Computed values

formula & case & method & remark & energy relative to the polar o-phase (Pca2_1) film [meV per formula unit] \\
\hline
monoclinic (P21/c) Hf0.5Zr0.5O2 with Ti on 6.25% of the cation sites & clamped to the polar phase's (111) plane at +1% biaxial strain, in its own lowest orientation, one quasi-random Hf15Zr15Ti2O64 cell & HSE06 on r2SCAN+rVV10 geometries & not checked against measurements & 28.2 \\
Sr-substituted Pbca HfO2 (antipolar orthorhombic), Sr/(all cations) = 3.12%, compensating O vacancy site fraction = 1.56% & coherent with the (111) plane of the polar phase at -1% biaxial strain, in its own most stable orientation, one SQS supercell (Hf31SrO63) & DFT (r2SCAN) & not checked against measurements & -20.1 \\
Y-substituted Pbca ZrO2 (antipolar orthorhombic), Y/(all cations) = 6.25%, compensating O vacancy site fraction = 1.56% & coherent with the (111) plane of the polar phase at +1% biaxial strain, in its own most stable orientation, one SQS supercell (Zr30Y2O63) & DFT (LDA) & not checked against measurements & -7.0 \\
vacancy-compensated Sc-doped Hf0.5Zr0.5O2 (monoclinic, P21/c) with 6.25% Sc on cation sites and 1.56% vacancies on O sites & coherent with the (001) plane of the polar phase at +3% biaxial strain, in its own most stable orientation, one SQS supercell (Hf15Zr15Sc2O63) & DFT (LDA) & not checked against measurements & -111.2 \\
non-polar orthorhombic Hf0.5Zr0.5O2 (space group Pbcn) & coherent with the (111) plane of the polar phase at +3% biaxial strain, in its own most stable orientation, one SQS supercell (Hf16Zr16O64) & DFT-PBEsol & not checked against measurements & 44.2 \\
antipolar orthorhombic Pbca Hf0.5Zr0.5O2 with a cerium cation fraction of 6.25% & coherent with the (111) plane of the polar phase at -2% biaxial strain, in its own most stable orientation, one SQS supercell (Hf15Zr15Ce2O64) & HSE06 on r2SCAN+rVV10 geometries & not checked against measurements & -8.5 \\
antipolar orthorhombic (Pbca) ZrO2 with Gd on 6.25% of the cation sites and compensating vacancies on 1.56% of the O sites & clamped to the polar phase's (001) plane at +1% biaxial strain, in its own lowest orientation, one quasi-random Zr30Gd2O63 cell & DFT (LDA) & not checked against measurements & -12.2 \\
HfO2 in the tetragonal P42/nmc phase & εxx = εyy = -1% referred to the polar phase's (101) plane, this phase's own lowest-energy orientation & DFT (r2SCAN) & the same calculation in r2SCAN+rVV10 missed its lab check & 86.5 \\
polar Pca2₁ ZrO2 containing Sr on 3.12% of cation sites together with compensating O-site vacancies on 1.56% of O sites & coherent with the (001) plane of the polar phase at 0% biaxial strain, in its own most stable orientation, one SQS supercell (Zr31SrO63) & DFT (r2SCAN) & not checked against measurements & 0.0 \\
Ga-substituted Pbca Hf0.5Zr0.5O2 (antipolar orthorhombic), Ga/(all cations) = 6.25%, compensating O vacancy site fraction = 1.56% & coherent with the (111) plane of the polar phase at +2% biaxial strain, in its own most stable orientation, one SQS supercell (Hf15Zr15Ga2O63) & DFT (LDA) & not checked against measurements & 1.5 \\
antipolar orthorhombic Pbca ZrO2 with a cerium cation fraction of 6.25% & coherent with the (111) plane of the polar phase at -2% biaxial strain, in its own most stable orientation, one SQS supercell (Zr30Ce2O64) & DFT (LDA) & not checked against measurements & -10.2 \\
ZrO2 in the tetragonal P42/nmc phase & εxx = εyy = +2% referred to the polar phase's (111) plane, this phase's own lowest-energy orientation & HSE06 on r2SCAN+rVV10 geometries & the same calculation in r2SCAN+rVV10 missed its lab check & 24.1 \\
polar orthorhombic (Pca21) Hf0.5Zr0.5O2 with Al on 6.25% of the cation sites and compensating vacancies on 1.56% of the O sites & clamped to the polar phase's (111) plane at +2% biaxial strain, in its own lowest orientation, one quasi-random Hf15Zr15Al2O63 cell & r2SCAN+rVV10 & not checked against measurements & 0.0 \\
titanium-doped o-HfO2 (Pbcn), dopant content 6.25% of cation sites & coherent with the (001) plane of the polar phase at -1% biaxial strain, in its own most stable orientation, one SQS supercell (Hf30Ti2O64) & HSE06 on r2SCAN+rVV10 geometries & not checked against measurements & -38.3 \\
polar Pca2₁ ZrO2 containing Ca on 3.12% of cation sites together with compensating O-site vacancies on 1.56% of O sites & coherent with the (001) plane of the polar phase at -3% biaxial strain, in its own most stable orientation, one SQS supercell (Zr31CaO63) & DFT (r2SCAN) & not checked against measurements & -59.1 \\
polar Pca2₁ ZrO2 containing Sc on 6.25% of cation sites together with compensating O-site vacancies on 1.56% of O sites & coherent with the (001) plane of the polar phase at -2% biaxial strain, in its own most stable orientation, one SQS supercell (Zr30Sc2O63) & DFT-PBEsol & not checked against measurements & -24.0 \\
polar orthorhombic ZrO2 with Ti substituting for 6.25% of the cations & coherent with the (001) plane of the polar phase at +3% biaxial strain, in its own most stable orientation, one SQS supercell (Zr30Ti2O64) & DFT (LDA) & not checked against measurements & -17.3 \\
polar orthorhombic HfO2 with Ce substituting for 6.25% of the cations & coherent with the (111) plane of the polar phase at +2% biaxial strain, in its own most stable orientation, one SQS supercell (Hf30Ce2O64) & DFT (LDA) & not checked against measurements & 0.0 \\
Y-substituted Pbca Hf0.5Zr0.5O2 (antipolar orthorhombic), Y/(all cations) = 6.25%, compensating O vacancy site fraction = 1.56% & coherent with the (001) plane of the polar phase at +2% biaxial strain, in its own most stable orientation, one SQS supercell (Hf15Zr15Y2O63) & DFT-PBEsol & not checked against measurements & -19.4 \\
monoclinic (P21/c) HfO2 with Ca on 3.12% of the cation sites and compensating vacancies on 1.56% of the O sites & clamped to the polar phase's (001) plane at +2% biaxial strain, in its own lowest orientation, one quasi-random Hf31CaO63 cell & HSE06 on r2SCAN+rVV10 geometries & not checked against measurements & -87.4 \\
antipolar orthorhombic (Pbca) ZrO2 with Ba on 3.12% of the cation sites and compensating vacancies on 1.56% of the O sites & clamped to the polar phase's (001) plane at -3% biaxial strain, in its own lowest orientation, one quasi-random Zr31BaO63 cell & DFT (LDA) & not checked against measurements & -83.7 \\
polar Pca2₁ Hf0.5Zr0.5O2 containing Gd on 6.25% of cation sites together with compensating O-site vacancies on 1.56% of O sites & coherent with the (001) plane of the polar phase at -2% biaxial strain, in its own most stable orientation, one SQS supercell (Hf15Zr15Gd2O63) & HSE06 on r2SCAN+rVV10 geometries & not checked against measurements & -27.4 \\
vacancy-compensated Al-doped HfO2 (monoclinic, P21/c) with 6.25% Al on cation sites and 1.56% vacancies on O sites & coherent with the (001) plane of the polar phase at 0% biaxial strain, in its own most stable orientation, one SQS supercell (Hf30Al2O63) & DFT-PBEsol & not checked against measurements & -46.5 \\
Ca-substituted Pbca Hf0.5Zr0.5O2 (antipolar orthorhombic), Ca/(all cations) = 3.12%, compensating O vacancy site fraction = 1.56% & coherent with the (111) plane of the polar phase at +2% biaxial strain, in its own most stable orientation, one SQS supercell (Zr16Hf15CaO63) & DFT (r2SCAN) & not checked against measurements & -0.7 \\